Simulation summary

WCu (P63/mmc) by HSE → energy of formation 1.4 eV per atom
TaPdRhAl (I4/mmm) by GGA-PBEsol → energy of formation -0.7 eV per atom
Ag2HgSnSe2S2 (C2) by r²SCAN → energy of formation -0.3 eV per atom
MgSn2S3 (P-3m1) by PET-MAD-S 1.6 (machine-learned potential) → energy of formation -0.8 eV per atom
Zr3Sc3Ru2Rh4 (I4/mmm) by TM → energy of formation -0.8 eV per atom
KLiZnTe2 (I-4m2) by PET-OMat-S (machine-learned potential) → energy of formation -0.9 eV per atom
SrTeF6 (C2/m) by GGA-PBEsol → energy of formation -2.8 eV per atom
Cs2CoCl6 (Fm-3m) by WC (remark: doubtful: it includes the strain energy of another functional's geometry) → energy of formation -1.4 eV per atom
NaGaGeSeS3 (P1) by GGA-PBEsol → energy of formation -0.7 eV per atom
In2TiF6 (C2/m) by SCAN+rVV10 (remark: doubtful: it includes the strain energy of another functional's geometry) → energy of formation -2.9 eV per atom
TaPt2Cu (Pmmm) by optB88-vdW (remark: doubtful: it includes the strain energy of another functional's geometry) → energy of formation -0.5 eV per atom
HfTaGaC (P-3m1) by OFR2 (remark: doubtful: it includes the strain energy of another functional's geometry) → energy of formation -0.7 eV per atom